Computed values

RPBE on r²SCAN geometries run on RuAl (Pm-3m, no. 221), Pt_Ru (remark: not checked against measurements) finished: solution energy of Pt relative to bulk Pt and bulk Ru = -1.33 eV
DFT-r2SCAN run on interstitially incorporated W in amorphous Ti47N33O20, relaxed from the largest voids, mean over sites (remark: not checked against measurements; a learned potential made the glass) finished: solution energy with bulk tungsten as the reference state = 2.53 eV
DD-PBE0 on r²SCAN geometries run on interstitially incorporated Sr in amorphous SiO2, charge +1, Fermi level at mid-gap, mean over cells' lowest sites (remark: not checked against measurements; a learned potential made the glass) finished: E_sol (ref. free Sr atom) = -3.00 eV
PBEsol on r²SCAN geometries run on WN (Pm-3m, no. 221), Co_W, rich limits set by the pure elements or spontaneous vacancies, ignoring other compounds (remark: not checked against measurements) finished: defect formation energy of dissolved Co, W-rich chemical potentials, bulk Co reference = 2.23 eV, defect formation energy of dissolved Co, N-rich chemical potentials, bulk Co reference = 1.14 eV
PBEsol on r²SCAN geometries run on an extra Ag atom in amorphous Na2Si2O5, charge +1, Fermi level at mid-gap, mean over cells' lowest sites (remark: not checked against measurements; a learned potential made the glass) finished: solution energy with bulk silver as the reference state = 1.64 eV, E_sol (ref. free Ag atom) = -1.45 eV
PBEsol on rescaled r²SCAN geometries run on Ta2AlC (P63/mmc, no. 194), H at a vacancy trap on the Al sublattice, H next to 3 Ta, including the vacancy's formation, H taken from H2 gas, removed Al referred to the pure element (remark: not checked against measurements) finished: solution energy E_sol excluding zero-point energy = 2.03 eV, heat of solution with the ZPE correction calculated in r2SCAN = 2.11 eV
r²SCAN+rVV10 on r²SCAN geometries run on an extra Sr atom in fluorosilicate glass (SiOF) with 7% F, charge +2, Fermi level at mid-gap, mean over cells' lowest sites (remark: not checked against measurements; the glass is a bond-switching model) finished: solution energy with bulk strontium as the reference state = -2.67 eV, E_sol (ref. free Sr atom) = -4.64 eV
PBEsol on rescaled r²SCAN geometries run on Cu (Fm-3m, no. 225), P_i, most stable site, P taken from P2 gas (remark: not checked against measurements) finished: solution energy E_sol excluding zero-point energy = 1.25 eV, heat of solution with the ZPE correction calculated in r2SCAN = 1.29 eV